Calculations on *SiH4 → *SiH3 + *H on Mo(110) predosed with oxygen to 8.0 atoms nm⁻² (periodic surface cell of 1.12 square nanometres) with harmonic transition-state theory on optB88-vdW//rev-vdW-DF2 (remark: the same calculation in rev-vdW-DF2 missed its lab check on clean surfaces' barriers; the layer rearranges into a higher form than its reference, and a lower one may exist) yield a log₁₀ of the reaction probability per gas-surface collision at 300 °C, without blocking by the layer of 0.0.

Calculations on the reaction CH3CH2I* → CH2CH2I* + H* on Ru(0001) precovered with 1.9 (EtCp) per nm² (1.59 nm² cell) with harmonic transition-state theory on optB88-vdW//rev-vdW-DF2 (remark: the same calculation in rev-vdW-DF2 missed its lab check on clean surfaces' barriers; any barrier to entering the layer is left out; the saddle is mainly another motion than the bond's breaking; may be too fast, as any rise to the separated fragments isn't counted; a reactant or product has no intact minimum; further bonds break past the saddle) yield a log₁₀ of the reaction probability per gas-surface collision at 300 °C, without blocking by the layer of 0.0.

Calculations on the reaction N2H4* → 2 NH2* on Rh(111) precovered with 1.9 acac per nm² (1.57 nm² cell, acac: acetylacetonate) with harmonic transition-state theory on optB88-vdW//rev-vdW-DF2 (remark: the same calculation in rev-vdW-DF2 missed its lab check on clean surfaces' barriers; any barrier to entering the layer is left out) yield a log₁₀ of the reaction probability per gas-surface collision at 300 °C, without blocking by the layer of 0.0.